Simulation summary

When the reaction Ru(CO)3(tmm·H)* + H2 → RuH(CO)3(tmm·H)* + H* (with that H on an atom that held the fragment) on disordered RuO2 layer on Ru(0001), with 3.8 OH per nm² (a model of ruthenium's native oxide), carrying the product of O-H* + Ru(tmm)(CO)3 → O-Ru(CO)3(tmm·H)* (1.57 nm² cell, gas at 10 Pa) is calculated with transition-state theory on rev-vdW-DF2//r2SCAN+rVV10 (remark: not checked against measurements; its electronic state is in doubt; one patch of a glass that a learned potential made; the reference surface relaxed to a lower form; with estimated vibrations), the base-10 logarithm of the unimolecular rate constant from the adsorbed state in s⁻¹ at 250 °C is -1.8. We ran transition-state theory on rev-vdW-DF2//r2SCAN+rVV10 on the reaction Hf(NEtMe)4 → Hf(NEtMe)3* + NEtMe* (opening one of the surface's Si-Si bonds; Hf(NEtMe)4 = tetrakis(ethylmethylamido)hafnium) on Si(100)-(2×1), with one Cl on each dimer atom (1.18 nm² cell, gas at 10 Pa) (remark: this method missed its lab check on sticking probabilities; a higher saddle may lie on the way; a lower path may exist; an electron probably moves on adsorption; crowded by its periodic images; with estimated vibrations) and found that its base-10 logarithm of the unimolecular rate constant from the adsorbed state in s⁻¹ at 250 °C is -22.0. We ran transition-state theory on ωB97M-V//r2SCAN+rVV10 on the reaction O-[C10H23Si]* + MoO2Cl2 → O-MoOCl2(O[C10H23Si])* at a full inhibitor layer of (dimethylamino)dimethyl(octyl)silane (bound by SiMe2(nOct)(NMe2) + H* → SiC10H23* + C2H7N; 2.7 per nm²) on amorphous Al₂O₃ with 7.2×10¹⁴ OH/cm² (1.11 nm² supercell, gas pressure 10 Pa) (remark: not checked against measurements; an unconfirmed saddle; one patch of a glass that a learned potential made; the slab has a lower form; with estimated vibrations) and found that its base-10 logarithm of the unimolecular rate constant from the adsorbed state in s⁻¹ at 400 °C is 1.2. When the reaction Mo(cht)(CO)3 → C10H7MoO3* + H* (by C-H scission; Mo(cht)(CO)3 = tricarbonyl(cycloheptatriene)molybdenum) at a full inhibitor layer of butanal (bound by butanal → C4H7O* + ½ H2; 4.0 per nm²), less one molecule per cell, on clean W(110) surface (1.48 nm² supercell, gas pressure 10 Pa) is calculated with transition-state theory on optB88-vdW//r2SCAN+rVV10 (remark: not checked against measurements; the inhibitors move aside, over an unknown barrier; with estimated vibrations), the base-10 logarithm of the unimolecular rate constant from the adsorbed state in s⁻¹ at 250 °C is -11.0. We ran transition-state theory on rev-vdW-DF2//r2SCAN+rVV10 on the reaction Y(MeCp)3 → C18H20Y* + H* (by C-H scission, on the surface's metal atoms; Y(MeCp)3 = tris(methylcyclopentadienyl)yttrium) at a full inhibitor layer of butanethiol (bound by BuSH → C4H9S* + ½ H2; 5.6 per nm²) on clean TiN(100) (1.78 nm² supercell, gas pressure 10 Pa) (remark: not checked against measurements; from a constrained structure, not a true saddle; its electronic state is in doubt; the inhibitors move aside, over an unknown barrier; the reference layer relaxed to a lower form; with estimated vibrations) and found that its base-10 logarithm of the unimolecular rate constant from the adsorbed state in s⁻¹ at 250 °C is -39.1. We ran transition-state theory on r2SCAN+rVV10 on the reaction Ru(EtCp)2 → C14H17Ru* + H* (by C-H scission; Ru(EtCp)2 = bis(ethylcyclopentadienyl)ruthenium) at a full inhibitor layer of hexanethiol (bound by HexSH → C6H13S* + ½ H2; 5.7 per nm²), less one molecule per cell, on clean Ru(0001) surface (1.57 nm² supercell, gas pressure 10 Pa) (remark: not checked against measurements; with estimated vibrations) and found that its base-10 logarithm of the unimolecular rate constant from the adsorbed state in s⁻¹ at 250 °C is 1.0. When the reaction Ru(EtCp)2 → Ru(EtCp)* + EtCp* (Ru(EtCp)2 = bis(ethylcyclopentadienyl)ruthenium) at a full inhibitor layer of 1,2-ethanedithiol (bound by ethanedithiol → C2H5S2* + ½ H2; 6.1 per nm²) on clean Cu(111) surface (1.48 nm² supercell, gas pressure 10 Pa) is calculated with transition-state theory on rev-vdW-DF2//r2SCAN+rVV10 (remark: not checked against measurements; a surface atom is drawn up, over an unknown barrier; from a constrained structure, not a true saddle; with estimated vibrations), the base-10 logarithm of the unimolecular rate constant from the adsorbed state in s⁻¹ at 250 °C is -13.3. When the reaction MoCl5 → MoCl4* + Cl* at a full inhibitor layer of aniline (bound by aniline + OH* → C6H6N* + H2O; 4.6 per nm²) on hydroxylated monoclinic HfO₂(1̄11) slab with a terminal OH density of 2.3 nm⁻² and a bridging OH density of 2.3 nm⁻² (1.31 nm² supercell, gas pressure 10 Pa) is calculated with transition-state theory on HSE06-D3(BJ)//r2SCAN+rVV10 (remark: not checked against measurements; from a constrained structure, not a true saddle; with estimated vibrations), the base-10 logarithm of the unimolecular rate constant from the adsorbed state in s⁻¹ at 400 °C is -30.5. We ran transition-state theory on optB88-vdW//r2SCAN+rVV10 on the reaction Ru(EtCp)2 → Ru(EtCp)* + EtCp* (Ru(EtCp)2 = bis(ethylcyclopentadienyl)ruthenium) on La₂O₃(0001) (hexagonal, hydroxylated, 10.0 OH/nm²) (1.20 nm² supercell, gas pressure 10 Pa) (remark: r2SCAN+rVV10 missed its lab check on sticking probabilities; crowded by its periodic images; the saddle covers only part of the step; the slab has a lower form; the surface has many forms, and lower ones may exist; with estimated vibrations) and found that its base-10 logarithm of the unimolecular rate constant from the adsorbed state in s⁻¹ at 250 °C is -13.3. When the reaction [C4H9O3P]H* + Ru(EtCp)(dmpd) → [C4H9O3P]Ru(EtCp)* + Hdmpd (Ru(EtCp)(dmpd) = (2,4-dimethylpentadienyl)(ethylcyclopentadienyl)ruthenium) at a full inhibitor layer of butylphosphonic acid (bound by BuPO3H2 + OH* → PC4H10O3* + H2O; 0.7 per nm²) on methylated a-SiO₂ slab modeling SiOCH, bearing 2.8 Si-CH₃ groups and 1.4 OH groups per nm² (1.45 nm² supercell, gas pressure 10 Pa) is calculated with transition-state theory on ωB97M-V//r2SCAN+rVV10 (remark: not checked against measurements; from a constrained structure, not a true saddle; one patch of a glass that a learned potential made; the slab may have a lower form; the top may be a constrained point on the way into the layer; with estimated vibrations), the base-10 logarithm of the unimolecular rate constant from the adsorbed state in s⁻¹ at 250 °C is -2.5, the log10 of the rate constant of the reverse reaction in s⁻¹ at 250 °C is 3.7 and the log10 of the reaction probability per impingement at T = 250 °C is -13.2. We ran transition-state theory on rev-vdW-DF2//r2SCAN+rVV10 on the reaction [C4H10O3P]* + Ru(tmm)(CO)3 → [C4H10O3P]Ru(tmm)(CO)2* + CO (Ru(tmm)(CO)3 = tricarbonyl(trimethylenemethane)ruthenium) at a full inhibitor layer of butylphosphonic acid (bound by BuPO3H2 → PC4H10O3* + ½ H2; 4.8 per nm²), less one molecule per cell, on bare Pt(111) (1.67 nm² cell, gas at 10 Pa) (remark: not checked against measurements; from a constrained structure, not a true saddle; the reference layer relaxed to a lower form; with estimated vibrations) and found that its base-10 logarithm of the unimolecular rate constant from the adsorbed state in s⁻¹ at 250 °C is -5.9. When the reaction Mo(PhEt)2 → Mo(PhEt)* + PhEt* (Mo(PhEt)2 = bis(ethylbenzene)molybdenum) at a full inhibitor layer of acetylacetone (enol) (bound by Hacac → C5H7O2* + ½ H2; 3.3 per nm²), less one molecule per cell, on clean Mo(110) surface (1.54 nm² supercell, gas pressure 10 Pa) is calculated with transition-state theory on r2SCAN+rVV10 (remark: not checked against measurements; from a constrained structure, not a true saddle; the top may be a constrained point on the way into the layer; with estimated vibrations), the base-10 logarithm of the unimolecular rate constant from the adsorbed state in s⁻¹ at 250 °C is -13.5. We ran transition-state theory on rev-vdW-DF2//r2SCAN+rVV10 on the reaction Ru(acac)2(CO)2 → Ru(acac)(CO)2* + acac* (Ru(acac)2(CO)2 = bis(acetylacetonato)dicarbonylruthenium) on clean Co(0001) surface (1.47 nm² supercell, gas pressure 10 Pa) (remark: this method missed its lab check on sticking probabilities; a higher saddle may lie on the way; crowded by its periodic images; the adsorbed molecule has a nearly broken bond) and found that its base-10 logarithm of the unimolecular rate constant from the adsorbed state in s⁻¹ at 250 °C is 5.9. We ran transition-state theory on HSE06-D3(BJ)//r2SCAN+rVV10 on the reaction O-[C3H9Si]* + HfCl4 → O-HfCl3* + [C3H9Si]Cl at a full inhibitor layer of (dimethylamino)trimethylsilane (bound by SiMe3(NMe2) + H* → SiC3H9* + C2H7N; 3.3 per nm²), less one molecule per cell, on Si₀.₅Ge₀.₅(100) carrying OH on the Si and H on the Ge of each dimer, alternately on either side of the row (1.22 nm² supercell, gas pressure 10 Pa) (remark: not checked against measurements; one random arrangement of the alloy; with estimated vibrations) and found that its base-10 logarithm of the unimolecular rate constant from the adsorbed state in s⁻¹ at 250 °C is -9.3. When the reaction Ru(tmm)(CO)3 → Ru(tmm)(CO)2* + CO* (Ru(tmm)(CO)3 = tricarbonyl(trimethylenemethane)ruthenium) on W-terminated WC(0001), bare (0.88 nm² supercell, gas pressure 10 Pa) is calculated with transition-state theory on rev-vdW-DF2//r2SCAN+rVV10 (remark: this method missed its lab check on sticking probabilities; a lower path may exist; the adsorbed molecule has a nearly broken bond), the base-10 logarithm of the unimolecular rate constant from the adsorbed state in s⁻¹ at 250 °C is 9.5. We ran transition-state theory on HSE06-D3(BJ)//r2SCAN+rVV10 on the reaction [C7H5O2]* + Hf(NMe2)4 → NMe2* + [C7H5O2]Hf(NMe2)3 (Hf(NMe2)4 = tetrakis(dimethylamido)hafnium) at a full inhibitor layer of benzoic acid (bound by PhCOOH + NH2* → C7H5O2* + NH3; 4.3 per nm²) on NH₂/NH-terminated amorphous Si₃N₄ (4.3 NH₂/nm², 4.3 NH/nm²) (1.16 nm² supercell, gas pressure 10 Pa) (remark: not checked against measurements; from a constrained structure, not a true saddle; its edge-sharing tetrahedra may be unusually reactive; one patch of a glass that a learned potential made; the slab has a lower form; with estimated vibrations) and found that its base-10 logarithm of the unimolecular rate constant from the adsorbed state in s⁻¹ at 250 °C is -88.2. When the reaction [C6H5N]H* + Zr(NMe2)4 → [C6H5N]Zr(NMe2)3* + HNMe2 (Zr(NMe2)4 = tetrakis(dimethylamido)zirconium) at a full inhibitor layer of aniline (bound by aniline + OH* → C6H6N* + H2O; 2.3 per nm²), less one molecule per cell, on hydroxylated monoclinic ZrO2(-111), with 4.5 bridging OH per nm² (1.33 nm² cell, gas at 10 Pa) is calculated with transition-state theory on ωB97M-V//r2SCAN+rVV10 (remark: not checked against measurements; with estimated vibrations), the base-10 logarithm of the unimolecular rate constant from the adsorbed state in s⁻¹ at 250 °C is 0.0. When the reaction [C2H3O2]* + MoCl5 → Cl* + [C2H3O2]MoCl4 at a full inhibitor layer of acetic acid (bound by AcOH + OH* → C2H3O2* + H2O; 3.4 per nm²) on amorphous WO₃ slab with a surface OH density of 4.1 per nm², modeling the native oxide on tungsten (1.46 nm² supercell, gas pressure 10 Pa) is calculated with transition-state theory on HSE06-D3(BJ)//r2SCAN+rVV10 (remark: not checked against measurements; from a constrained structure, not a true saddle; one patch of a glass that a learned potential made; with estimated vibrations), the base-10 logarithm of the unimolecular rate constant from the adsorbed state in s⁻¹ at 400 °C is -2.2. We ran transition-state theory on optB88-vdW//r2SCAN+rVV10 on the reaction O-H* + Ru(tmm)(CO)3 → O-Ru(CO)3(tmm·H)* (Ru(tmm)(CO)3 = tricarbonyl(trimethylenemethane)ruthenium) at a full inhibitor layer of aniline (bound by aniline + OH* → C6H6N* + H2O; 2.7 per nm²) on amorphous MoO₃, OH coverage 4.1 nm⁻² (native MoOx model) (1.46 nm² supercell, gas pressure 10 Pa) (remark: not checked against measurements; a surface atom is drawn up, over an unknown barrier; from a constrained structure, not a true saddle; one patch of a glass that a learned potential made; with estimated vibrations) and found that its base-10 logarithm of the unimolecular rate constant from the adsorbed state in s⁻¹ at 250 °C is 0.7.